CuFe(CN)2 in No. 160 was studied in r²SCAN, where its heat of formation equals 0.5 eV atom⁻¹.
Cs2Co2PtSe4 in Fmmm was studied in r2SCAN+rVV10, where its heat of formation equals -0.7 eV atom⁻¹.
Within r²SCAN, LuCo3Ge2 in No. 191 is found to have a heat of formation of -0.3 eV atom⁻¹.
Within HSE06, ordered Ba0.5Sr0.5ZrO3 in No. 121 is found to have a heat of formation of -3.4 eV atom⁻¹.
Within r²SCAN, ordered K0.5Li0.5N3 in No. 15 is found to have a heat of formation of -0.2 eV atom⁻¹.
Ru2Os5B4 in R-3m was studied in r²SCAN, where its heat of formation equals -0.2 eV atom⁻¹.
Within r²SCAN, NaMn2As2 in No. 164 is found to have a heat of formation of -0.5 eV atom⁻¹.
SrCuScS3 in No. 63 was studied in vdW-DF3-opt2, where its heat of formation equals -1.7 eV atom⁻¹.
Sr2ThTiO6 in No. 14 was studied in r²SCAN, where its heat of formation equals -3.5 eV atom⁻¹.
Si16Sb6As32Te9 in No. 147 was studied in r2SCAN+rVV10, where its heat of formation equals -0.1 eV atom⁻¹.
Within r²SCAN, La2ScGaO6 in No. 14 is found to have a heat of formation of -3.4 eV atom⁻¹.
BaInS2Cl in No. 26 was studied in r2SCAN+rVV10, where its heat of formation equals -1.8 eV atom⁻¹.
Within r²SCAN, CaAlGe in No. 187 is found to have a heat of formation of -0.5 eV atom⁻¹.
Within r²SCAN, Na4PdO3 in P-1 is found to have a heat of formation of -1.2 eV atom⁻¹.
Within r2SCAN+rVV10, Na2MnTe2 in No. 72 is found to have a heat of formation of -0.9 eV atom⁻¹.
Ti2NiRuSb2 in No. 122 was studied in GGA-PBE, where its heat of formation equals -0.6 eV atom⁻¹.
Within r2SCAN+U, AlWF6 in No. 12 is found to have a heat of formation of -3.0 eV atom⁻¹.
Within r²SCAN, ScV2H7 in No. 109 is found to have a heat of formation of -0.3 eV atom⁻¹.
RbCd4As3 in No. 166 was studied in r2SCAN+rVV10, where its heat of formation equals -0.3 eV atom⁻¹.
Within r²SCAN, MgNiSi in No. 40 (spin-paired calculation) is found to have a heat of formation of -0.4 eV atom⁻¹.
Within GGA-PBE, La2PtAuZn2 in No. 26 is found to have a heat of formation of -0.8 eV atom⁻¹.
Within r2SCAN+rVV10, K2CaSc2S5 in R3m is found to have a heat of formation of -2.1 eV atom⁻¹.
Within GGA-PBE, CsScO2 in Cmce is found to have a heat of formation of -2.7 eV atom⁻¹.
Within r²SCAN, ZrMoGe in No. 62 is found to have a heat of formation of -0.6 eV atom⁻¹.
Within r²SCAN, NaTmF4 in No. 11 is found to have a heat of formation of -4.0 eV atom⁻¹.
Tl4BiO2F3 in No. 129 was studied in r2SCAN+rVV10, where its heat of formation equals -1.5 eV atom⁻¹.
Within r²SCAN, BaVS3 in No. 43 is found to have a heat of formation of -1.6 eV atom⁻¹.
BaLa4PtSi4 in No. 63 was studied in r²SCAN, where its heat of formation equals -0.8 eV atom⁻¹.
Within r²SCAN, ZrCd2Tl in No. 123 is found to have a heat of formation of -0.2 eV atom⁻¹.
Within r²SCAN, elpasolite Cs2NaInBr6 is found to have a heat of formation of -1.6 eV atom⁻¹.
NiHf(BO3)2 in No. 148 was studied in GGA-PBE, where its heat of formation equals -2.3 eV atom⁻¹.
Within r²SCAN, TaNiOs2 in No. 123 is found to have a heat of formation of -0.2 eV atom⁻¹.